## a-SiO₂ functionalized with OH at 4.1 groups/nm², O atom (in C8H11O2Si; bonded to C and Si) of the adsorbed product of the step O-H* + SiPh(OMe)3 → O-SiPh(OMe)2* + MeOH, adsorbed at a surface density of 0.69 × 10¹⁴ per cm²
r2SCAN on r2SCAN+rVV10 geometries results
remark: one small patch, and a learned potential made the glass; the surface is metastable, as it has a lower form; the product may have lower forms
Bader charge on O in the ground state: -1.39 e
Q_Bader of O (final state, incl. core-hole charge): -0.78 e
ΔN_Bader of the adsorbate (core-hole state minus ground state, overestimates charge transfer): 0.08

## monoclinic HfO₂ (1̄11) surface after fluorination (18.3 × 10¹⁴ F atoms/cm²), O atom (bonded to Mo, and to Hf of the surface) of intact adsorbed MoO2Cl2, adsorbed at a surface density of 0.76 × 10¹⁴ per cm²
r2SCAN on r2SCAN+rVV10 geometries results
remark: the surface is metastable, as it has a lower form; a bond of the surface opens
Bader charge on O in the ground state: -0.97 e
Q_Bader of O (final state, incl. core-hole charge): -0.64 e
ΔN_Bader of the adsorbate (core-hole state minus ground state, overestimates charge transfer): 0.16